DFT results

We ran PBE0-D3(BJ)//ωB97X-D3(BJ) on the gas-phase ion-pair formation e⁻ + EtCOMe → CH3CH2CO⁺ + CH3⁻ + e⁻ (parent molecule: 2-butanone) (remark: not checked against measurements) and found that its thermochemical threshold energy at 0 K is 10.43 eV.
When the gas-phase dissociative electron attachment e⁻ + Se(iPr)2 → Se(iPr) + iPr⁻ is calculated with ωB97M-V//ωB97X-D3(BJ) (remark: not checked against measurements), the thermochemical threshold energy at 0 K is 2.80 eV.
We ran PBE0-D3(BJ)//ωB97X-D3(BJ) on the electron-impact fragmentation of RuI₃ gas into the cation RuI₂⁺ and the atomic anion I⁻ (remark: not checked against measurements; a ground state's spin is unsure) and found that its thermochemical threshold energy at 0 K is 7.45 eV.
We ran r²SCAN-D4//ωB97X-D3(BJ) on dissociative ionization of gaseous Zn(NCO)₂ to Zn(NCO)⁺ + NCO + 2e⁻ by electron impact (remark: not checked against measurements) and found that its thermochemical threshold energy at 0 K is 13.28 eV.
We ran PBE0-D3(BJ)//ωB97X-D3(BJ) on the gas-phase dissociative electron attachment e⁻ + InMe(NMe3) → In(NMe3) + CH3⁻ (remark: not checked against measurements) and found that its thermochemical threshold energy at 0 K is 2.27 eV.
We ran PBE0-D3(BJ)//ωB97X-D3(BJ) on the gas-phase DEA reaction PH(NH₂) + e⁻ → P(NH₂) + H⁻ (remark: not checked against measurements; a structure keeps a stray imaginary mode; a ground state's spin is unsure) and found that its thermochemical threshold energy at 0 K is 2.57 eV.
We ran CCSD(T)//ωB97X-D3(BJ) on the gas-phase ion-pair formation e⁻ + GaClBr2 → GaBr2⁺ + Cl⁻ + e⁻ (remark: not checked against measurements) and found that its thermochemical threshold energy at 0 K is 8.36 eV.
When the gas-phase dissociative electron attachment e⁻ + In(EtCp)Me → InMe + EtCp⁻ is calculated with ωB97M-V//ωB97X-D3(BJ) (remark: not checked against measurements), the thermochemical threshold energy at 0 K is -0.58 eV.
When the electron-impact fragmentation of NbCl₅(CO) gas into the cation NbCl₄(CO)⁺ and the atomic anion Cl⁻ is calculated with r²SCAN-D4//ωB97X-D3(BJ) (remark: not checked against measurements), the thermochemical threshold energy at 0 K is 7.10 eV.
When the gas-phase dipolar dissociation e⁻ + SF₄Cl → SF₃Cl⁺ (ion–neutral complex) + F⁻ + e⁻ is calculated with B2GP-PLYP-D3(BJ)//ωB97X-D3(BJ) (remark: not checked against measurements), the thermochemical threshold energy at 0 K is 8.75 eV.
We ran ωB97M-V//ωB97X-D3(BJ) on the gas-phase DEA reaction AlClI + e⁻ → AlI + Cl⁻ (remark: not checked against measurements) and found that its thermochemical threshold energy at 0 K is -0.64 eV.
When the gas-phase ion-pair formation e⁻ + Fe(C2Me2)(CO)3 → Fe(CO)3⁻ + MeC≡CMe⁺ + e⁻ (C2Me2: 2-butyne) is calculated with PBE0-D3(BJ)//ωB97X-D3(BJ) (remark: not checked against measurements; the double hybrid and the other functionals disagree; a ground state's spin is unsure), the thermochemical threshold energy at 0 K is 9.25 eV.
When the gas-phase dissociative electron attachment e⁻ + AsH2(iPr) → AsH2 + iPr⁻ is calculated with ωB97M-V//ωB97X-D3(BJ) (remark: not checked against measurements), the thermochemical threshold energy at 0 K is 2.72 eV.
We ran CCSD(T)//ωB97X-D3(BJ) on the gas-phase dissociative ionization e⁻ + MoO(OEt) → MoO + OEt⁺ (rearranged) + 2 e⁻ (remark: not checked against measurements; some of this molecule's thresholds have a large triples correction) and found that its thermochemical threshold energy at 0 K is 10.95 eV.
When the gas-phase dissociative ionization e⁻ + SiOCl2 → SiCl2⁺ + O + 2 e⁻ is calculated with CCSD(T)//ωB97X-D3(BJ) (remark: not checked against measurements), the thermochemical threshold energy at 0 K is 15.09 eV.
We ran PBE0-D3(BJ)//ωB97X-D3(BJ) on the gas-phase dissociative electron attachment e⁻ + GeEtCl3 → GeEtCl2⁻ + Cl (remark: not checked against measurements) and found that its thermochemical threshold energy at 0 K is 1.23 eV.
When the gas-phase dissociative electron attachment e⁻ + BCl(NEtMe) → BCl⁻ + NEtMe is calculated with CCSD(T)//ωB97X-D3(BJ) (remark: not checked against measurements), the thermochemical threshold energy at 0 K is 3.67 eV.
We ran PBE0-D3(BJ)//ωB97X-D3(BJ) on the capture of a free electron by vapor-phase Mo(OH)₄ with dissociation to Mo(OH)₃⁻ + OH (remark: not checked against measurements) and found that its thermochemical threshold energy at 0 K is 2.86 eV.
We ran ωB97M-V//ωB97X-D3(BJ) on the gas-phase dissociative ionization e⁻ + RuMeF → RuF + CH3⁺ + 2 e⁻ (remark: not checked against measurements; unsure, as CCSD(T) disagrees) and found that its thermochemical threshold energy at 0 K is 12.07 eV.
When the gas-phase dissociative electron attachment e⁻ + TiEtCl → TiEt⁻ + Cl is calculated with CCSD(T)//ωB97X-D3(BJ) (remark: not checked against measurements), the thermochemical threshold energy at 0 K is 4.27 eV.
We ran r²SCAN-D4//ωB97X-D3(BJ) on electron ionization of gaseous SnF(NH₂)₃ with neutral loss of SnF(NH₂)₂ to leave NH₂⁺ and 2 free electrons (remark: not checked against measurements) and found that its thermochemical threshold energy at 0 K is 13.85 eV.
When the gas-phase dissociative electron attachment e⁻ + ClNO → NO + Cl⁻ is calculated with B2GP-PLYP-D3(BJ)//ωB97X-D3(BJ) (remark: not checked against measurements), the thermochemical threshold energy at 0 K is -2.04 eV.
When the Fe(CO)₂⁺ + H + 2e⁻ channel in electron ionization of gaseous FeH(CO)₂ is calculated with ωB97M-V//ωB97X-D3(BJ) (remark: not checked against measurements; a ground state's spin is unsure), the thermochemical threshold energy at 0 K is 8.76 eV.
When the gas-phase dissociative ionization e⁻ + Cu(NH2)(acac) → Cu(acac)⁺ + NH2 + 2 e⁻ (acac: acetylacetonato) is calculated with r²SCAN-D4//ωB97X-D3(BJ) (remark: not checked against measurements), the thermochemical threshold energy at 0 K is 10.00 eV.
We ran CCSD(T)//ωB97X-D3(BJ) on the gas-phase dissociative electron attachment e⁻ + Mo(O)EtCl → MoOCl⁻ + C2H5 (remark: not checked against measurements; some of this molecule's thresholds have a large triples correction; a ground state's spin is unsure) and found that its thermochemical threshold energy at 0 K is 1.19 eV.
When dissociative ionization of gaseous Hf(SiH₃)Cl₃ to HfCl₃⁺ + SiH₃ + 2e⁻ by electron impact is calculated with PBE0-D3(BJ)//ωB97X-D3(BJ) (remark: not checked against measurements), the thermochemical threshold energy at 0 K is 10.36 eV.
We ran r²SCAN-D4//ωB97X-D3(BJ) on the electron-impact fragmentation of AlH(NH₂) gas into the cation Al(NH₂)⁺ and the atomic anion H⁻ (remark: not checked against measurements) and found that its thermochemical threshold energy at 0 K is 9.51 eV.
When the gas-phase ion-pair formation e⁻ + Ga(SiH3)2 → Ga(SiH3)⁺ + SiH3⁻ + e⁻ is calculated with r²SCAN-D4//ωB97X-D3(BJ) (remark: not checked against measurements), the thermochemical threshold energy at 0 K is 7.63 eV.
We ran r²SCAN-D4//ωB97X-D3(BJ) on Cl atom elimination from BCl₂(O₂CH) upon gas-phase electron capture to leave the BCl(O₂CH)⁻ anion (remark: not checked against measurements) and found that its thermochemical threshold energy at 0 K is 3.20 eV.
We ran ωB97M-V//ωB97X-D3(BJ) on the gas-phase dissociative electron attachment e⁻ + ZnEt(iPr) → Zn(iPr)⁻ + C2H5 (remark: not checked against measurements) and found that its thermochemical threshold energy at 0 K is 1.93 eV.
When dissociative ionization of gaseous Mo(CO)₂(PH₃) to Mo(CO)(PH₃)⁺ + CO + 2e⁻ by electron impact is calculated with r²SCAN-D4//ωB97X-D3(BJ) (remark: not checked against measurements), the thermochemical threshold energy at 0 K is 8.86 eV.
We ran PBE0-D3(BJ)//ωB97X-D3(BJ) on the gas-phase dissociative electron attachment e⁻ + IrH(chd) → Ir(chd)⁻ + H (chd: 1,3-cyclohexadiene) (remark: not checked against measurements) and found that its thermochemical threshold energy at 0 K is 3.02 eV.